Computed values

Crystal; Case; Theory; Remark; Bader charge of Sb at its equilibrium site [e]; QTAIM atomic volume of Sb at the equilibrium position [Å^3]; Magnetic moment on Sb at its relaxed site [μB]; dNN of Sb at its relaxed site [angstrom]
additional antimony atom in the amorphous Ta75Si25 matrix; relaxed from the largest voids, mean over sites; r2SCAN; a learned potential made the glass; -0.90; 22.1; 0; 2.66